r²SCAN run on OsAl (Pm-3m), Ni diffusion by exchange with a vacancy, at an Os lattice site with a paired Os vacancy, rich limits bounded by the pure elements or by spontaneously forming vacancies, no competing compounds included (remark: this method missed its lab check; an upper bound; diffusion in real samples may be far faster) finished: activation energy of diffusion with equilibrium vacancies (Os-rich) = 4.33 eV, activation energy of diffusion with equilibrium vacancies (Al-rich) = 3.45 eV
HSE run on Si vacancy near the interface of SiO2 on the polar faces of 4H-SiC (model 4), within the 4H-SiC layer, 6.4 Å from its C-polar (000-1) face adjoining SiO2 at interface 2, site bonded to 4 C (remark: one site in one model; this method missed its lab check) finished: isotropic C-13 hyperfine coupling of the atom with the most spin (charge state -2) = 66.1 MHz
r2SCAN ΔSCF on HSE06 geometries run on Si4O5N2 on (001) silicon, Si atom (bonded to 3 O at 1.59 to 1.84 Å and 1 N at 1.67 Å; 2.8 Å from the defect's centre; 2.2 Å into the amorphous Si4O5N2 from the interface) at an O vacancy (charge +1; spin moment 1 μB; 4.7 Å into the amorphous Si4O5N2 from the interface) in a stack (remark: atoms' shifts narrowly missed their lab check; one small model of the interface; the mean of any spin-split line; atoms move off their sites; a bond of the stack has broken; the frozen core made Si's shifts 12% too large in test molecules) finished: core-level Si 2p binding-energy shift (relative to the same atom without the defect) = 0.82 eV
PBEsol on r2SCAN geometries run on substitutional Be on the Ir site in amorphous Ir45Ta55, site-averaged (remark: not checked against measurements; a learned potential made the glass; only 2 sites gave a value; sites were chosen for an easy hop of the host's atom) finished: binding energy to a neighbouring Ir vacancy (positive if they attract) = -0.10 eV, barrier to hop into a neighbouring Ir vacancy = 1.36 eV
r2SCAN ΔSCF run on β-Ga2O3 (C2/m), Be atom occupying a Ga lattice site adjacent to a S atom occupying an O lattice site, charge +3, on the O site with 4 Ga at 1.87 to 2.07 Å and the Ga site with 6 O at 1.94 to 2.07 Å, atom: Be with 3 O at 1.58 to 1.65 Å and 1 S at 2.12 Å, part of the defect (remark: such values missed their lab check, which had only other elements) finished: core-level Be 1s binding-energy shift (relative to Be on Ga's site at charge -1) = 1.69 eV
PBEsol on HSE06 geometries run on w-AlN, Ca atom occupying an Al lattice site adjacent to a Ca atom occupying an Al lattice site, charge +1, spin 3/2, about C1 symmetry, nucleus: Ca with 5 N at 2.16 to 2.73 Å, part of the defect, 2.28 Å from the atom with the most spin (remark: the ground state is unsure; the isotropic part lacks core polarization) finished: isotropic ⁴³Ca hyperfine coupling a = 1.90 MHz, axial ⁴³Ca hyperfine coupling b (A∥ = a + 2b) = -2.82 MHz
r2SCAN+rVV10 run on bare amorphous-InGaZnO4 surface, band of the antisymmetric C-H stretch of CH3 bonded to Al (4 modes per cell) at the reacting site before the step AlMe2* → AlMe* + Me* (earlier: AlMe3 monomer dissociates at its bond to Me), 1.2 nm² surface cell (remark: not checked against measurements; one small patch, and a learned potential made the glass) finished: infrared intensity (per cell, field normal to the surface) = 12 km/mol
HSE run on baddeleyite (ZrO2), Mn atom occupying a Zr lattice site, charge 0, spin 3/2, about C1 symmetry, nucleus: O with 1 Mn at 1.84 Å and 2 Zr at 2.10 to 2.18 Å, 1.84 Å from the atom with the most spin finished: principal ¹⁷O hyperfine value (smallest in size) = -2.93 MHz, principal ¹⁷O hyperfine value (middle in size) = -4.82 MHz, principal ¹⁷O hyperfine value (largest in size) = 10.8 MHz, core-polarization part of the isotropic ¹⁷O hyperfine coupling = 0.03 MHz
LAK on r2SCAN geometries run on amorphous In-Ga-Zn oxide (In:Ga:Zn = 1:4:1), O atom (bonded to 2 Ga and 1 Zn; to 2 Ga and 2 Zn without the defect; 2.71 Å from the defect) at interstitial H (charge -1; as a hydroxyl; nearest metals Ga at 2.5 Å, Ga at 2.5 Å, Ga at 2.7 Å, Ga at 2.9 Å and Zn at 2.9 Å) (remark: such values missed their lab check; a learned potential made the glass; metals trap two of the electrons, and in HSE06 such forms are almost never as stable as charge +1; includes a lasting rearrangement of the glass) finished: quadrupole coupling C_Q of ¹⁷O = 5.38 MHz
r²SCAN run on Ti (P63/mmc), Mg on Ti's site at the top of the slip by 1/3[-12-10] on (10-10) (remark: not checked against measurements; this method probably overstates the magnetism) finished: segregation energy (on the site nearest the fault plane, negative if bound) = -0.098 eV, segregation energy (on the lowest site near the fault, negative if bound) = -0.103 eV
ωB97X-D3(BJ) run on gaseous SeMe(OtBu), name: (tert-butoxo)(methyl)selenium finished: zero-point energy = 4.472 eV
PW6B95-D3(BJ)//ωB97X-D3(BJ) run on post-reactive complex for Nb(CH3)Cl4 + Al(CH3)3 → Nb(CH3)2Cl3 + Al(CH3)2Cl (ligand exchange, gas phase), total electron spin 0 (remark: not checked against measurements) finished: enthalpy at 298 K relative to the separated reactants = -115.0 kJ/mol
r2SCAN+rVV10 run on XeF2 adsorbed on hydroxylated monoclinic HfO2(001), with 7.6 bridging OH per nm², coverage 0.95 per nm², intact (remark: not checked against measurements; at best metastable, as a reacted form is lower in r2SCAN+rVV10) finished: adsorption energy (negative if bound) = -0.81 eV
HSE06 on r2SCAN+rVV10 geometries run on Al,Gd-codoped m-Hf0.5Zr0.5O2 (P21/c), 3.12% Al and 3.12% Gd per cation site, compensating V_O on 1.56% of O sites, fully relaxed Hf15Zr15AlGdO63 supercell, one special quasi-random structure (remark: not checked against measurements; 4f levels left out) finished: highest filled level relative to the polar Pca21 phase's (aligned at the anions) = -0.03 eV, lowest empty level relative to the polar Pca21 phase's (aligned at the anions) = 0.10 eV
PBEsol on r2SCAN+rVV10 geometries run on perovskite GdScO3, (110) film at 0% biaxial strain, space group P-1, pseudocubic axes a ≤ b (remark: not checked against measurements) finished: mean Born effective charge of O along a = -2.71 e, mean Born effective charge of O along b = -2.48 e, mean Born effective charge of O along c = -2.71 e
r²SCAN run on C dopant at a symmetric tilt grain boundary in bcc W (Σ17, boundary plane (530), rotation axis [001]), interstitial occupancy, solute areal density of 1.14×10¹⁴ cm⁻² finished: shortest C-W distance = 2.16 Å, Bader charge of the C solute = -1.55 e, expansion normal to the boundary, relative to the clean one = 0.01 Å
r2SCAN+rVV10 + harmonic transition-state theory on rescaled rev-vdW-DF2 geometries and vibrations run on outward diffusion of H at the ferromagnetic Ni(111) surface, the most weakly bound atom of an adsorbed layer of 10.5 H atoms/nm² (5 per cell), with the others left on the surface, from its most stable site 2.15 to 4.3 Å deep to that up to 2.15 Å deep, no tunneling (remark: not checked against measurements) finished: log10 of the rate constant in s⁻¹ (200 °C) = 7.4, log10 of the rate constant in s⁻¹ (300 °C) = 8.4, log10 of the rate constant in s⁻¹ (400 °C) = 9.1
BEEF-vdW on rev-vdW-DF2 geometries run on clean Cu(110), ordered monolayer of the phosphonic acid C12H27O3P (R-PO(OH)2 → RPO3H* + ½ H2, R = dodecyl) (remark: not checked against measurements; a thicker slab binds a little more weakly; a small difference, which magnifies errors) finished: reaction energy per added molecule (on going from 3.19 to 3.72 per nm², negative if favourable) = -1.8 eV, reaction energy per added molecule (on going from 3.72 to 4.46 per nm², negative if favourable) = -1.9 eV
r2SCAN+rVV10 run on t-Hf0.5Zr0.5O2 (112) slab in vacuum (P42/nmc, 8 cation layers), 3.6 × 3.6 × 5.2 Å cell setting, Hf/Zr ordered in alternate layers, 1 O removed per 37 Å² of each surface and 2 F added per atom removed (remark: not checked against measurements; it may have no barrier to the lower form; only metastable) finished: mean cation Bader charge in cation layer 1 (counted from the face with the higher vacuum level) = 2.68 e, mean cation Bader charge in cation layer 2 (counted from the face with the higher vacuum level) = 2.66 e, mean cation Bader charge in cation layer 3 (counted from the face with the higher vacuum level) = 2.68 e, mean cation Bader charge in cation layer 4 (counted from the face with the higher vacuum level) = 2.68 e, mean cation Bader charge in cation layer 5 (counted from the face with the higher vacuum level) = 2.67 e, mean cation Bader charge in cation layer 6 (counted from the face with the higher vacuum level) = 2.69 e
HSE06 on r2SCAN geometries run on amorphous Ga-Zn-O with Ga:Zn = 5:1, Zn atom (neighbours O at 1.95, 1.96 and 1.97 Å; H at 1.70 Å; nearest metal Ga at 2.96 Å; 1.7 Å from the defect) at interstitial H (charge -1; as H on metal; nearest metals Zn at 1.7 Å, Ga at 1.7 Å, Ga at 2.6 Å, Ga at 2.6 Å and Ga at 3.3 Å) (remark: such values missed their lab check; a learned potential made the glass; usually not the lowest form at this charge) finished: quadrupole coupling C_Q of ⁶⁷Zn = 25.6 MHz, field-gradient asymmetry η = 0.40
HISS run on diamond-cubic Ge, substitutional Al dopant adjacent to a substitutional N dopant, spin state with total moment 0 μB for defect charge 0 and 1 μB for defect charge -1 (remark: one charge is never the lowest (negative U)) finished: mass-weighted displacement ΔQ between the charge states (0/-1) = 6.11 amu^½ Å, largest displacement of an atom between the charge states (0/-1) = 0.58 Å
PBE0-D3(BJ)//ωB97X-D3(BJ) run on gas-phase dissociative electron attachment e⁻ + MnEt(CO)5 → MnEt(CO)4⁻ (rearranged) + CO (remark: not checked against measurements) finished: thermochemical threshold energy at 0 K = -0.54 eV
rev-vdW-DF2 run on bare (110)-oriented RuAl surface, ordered monolayer of the thiol C7H8S (R-SH → RS* + ½ H2, R = benzyl), 3.19 × 10¹⁴ molecules/cm², 2 per cell (remark: this kind of calculation missed its lab check; r2SCAN+rVV10's magnetism here may be an artefact; a ring has leant over, and binds through its carbons) finished: monolayer thickness (from the uncoated surface's top atom to the molecules', not counting H) = 5.0 Å
PBEsol on r2SCAN geometries run on ScAl (Pm-3m), Co migration by the vacancy mechanism, on Al's site, paired with a vacancy of Al, rich limits set by the pure elements or spontaneous vacancies, ignoring other compounds (remark: the same calculation in r2SCAN missed its lab check; the whole cell distorts, so it may depend on the cell's size; an upper bound; diffusion in real samples may be far faster) finished: activation energy of diffusion with equilibrium vacancies (Sc-rich) = 2.96 eV, activation energy of diffusion with equilibrium vacancies (Al-rich) = 3.89 eV
r2SCAN+rVV10 run on a 2-atom Pd cluster on bare ZrN(100), lowest flat-lying form finished: shortest Pd-Pd distance within the cluster = 2.66 Å, shortest distance to a surface N atom = 2.10 Å, net Bader charge on the cluster = -1.07 e, net Hirshfeld spin moment on the cluster = 0.0 μB, adhesion energy against the free cluster frozen in this shape (positive if bound) = 6.04 eV
LAK with a full core hole on r2SCAN geometries run on amorphous In-Ga oxide (In:Ga = 3:1), O atom (neighbours Ga at 1.85 Å (which has 4 O), In at 2.16 Å (5 O), In at 2.24 Å (3 O); 3.08 Å from the defect) at an O vacancy (charge 0; the missing O was bonded to 3 In; nearest metals In at 1.6 Å, In at 2.2 Å, In at 2.6 Å, In at 2.8 Å and Ga at 3.0 Å), 1 eV broadening, energy scale calibrated to ZnO's measured peak (remark: not checked against measurements; a learned potential made the glass) finished: peak cross-section of the O K-edge absorption (1st of 4 peaks) = 0.98 Mb, peak cross-section of the O K-edge absorption (2nd of 4 peaks) = 0.78 Mb, peak cross-section of the O K-edge absorption (3rd of 4 peaks) = 0.83 Mb, peak cross-section of the O K-edge absorption (4th of 4 peaks) = 0.36 Mb
r2SCAN ΔSCF on r2SCAN+rVV10 geometries run on hydroxylated wurtzite ZnO(0001), with 5.6 bridging OH per nm², surface O atom (bonded to Zn, and to Sn of the adsorbate; 0.6 Å above the adsorbate-free surface's top heavy atom) beside the adsorbed product of the step O-SnCl3* + H2O → O-SnCl2(OH)* + HCl (earlier: SnCl4 binds at O-H and loses Cl as HCl), coverage 0.92 per nm² (remark: its lab check passed, but had no case like this; the slab has an unscreened polarization field; the slab's own field lowers the top's lines by roughly 0.2 eV against the substrate's; the product may have lower forms) finished: core-level O 1s binding energy (from the vacuum level of the adsorbate-free surface, calibrated to one measured line) = 532.51 eV, core-level O 1s binding-energy shift (relative to the substrate's own line) = -0.77 eV, initial-state part of the O 1s shift (relative to the substrate's own line) = -0.85 eV
ωB97X-D3(BJ) (ωB97X-V for some structures) run on gas-phase ligand exchange Ru(Me-amd)2(CO)2 + BH3 → RuH(Me-amd)(CO)2 + BH2N(C(CH3)(NCH3))(CH3), Me-amd: N,N'-dimethylacetamidinate finished: reaction entropy at 298 K and 1 bar = 37.1 J/(mol K)
r²SCAN run on TiN(001)/a-HfO2/TiN(001) MIM structure, Ti atom (bonded to 5 N at 1.98 to 2.17 Å and 1 F at 2.03 Å; bonded to the added F; in the electrode's outer plane) at interstitial F (1.7 Å into the amorphous HfO2 from the electrode's outer plane) in a stack (remark: one small model of the interface; the stack has a lower, rebuilt form; includes a wider rearrangement of the stack; atoms move off their sites) finished: Bader charge of Ti (ground state) = 1.86 e
rev-vdW-DF2 run on the reaction Ni(dmap)2* → Ni(dmap)* + dmap* on Al-terminated NiAl(100), dmap: 1-dimethylamino-2-propoxide (remark: this method missed its lab check) finished: energy of the transition state relative to the gas-phase reactant = -5.59 eV
binary-encounter-Bethe (BEB) theory on G0W0 levels//ωB97X-D3(BJ) run on gaseous ZrCl4(CO), name: carbonyltetrachlorozirconium (remark: not checked against measurements) finished: total electron-impact ionization cross section at 100 eV = 19.6 Å², total electron-impact ionization cross section at 200 eV = 15.4 Å², total electron-impact ionization cross section at 500 eV = 8.96 Å², total electron-impact ionization cross section at 1000 eV = 5.41 Å²
HSE06//r2SCAN+rVV10 run on HF-covered 4H-SiC(11-20) (11.2 HF per nm², starting from the bare surface), removal of one surface atom as CF4(g), 1.07 nm² supercell (remark: not checked against measurements; a rebuilt layer, which a real surface needn't reach; an upper bound) finished: removal energy (at the easiest site found, with any ligands taken from the surface) = 9.87 eV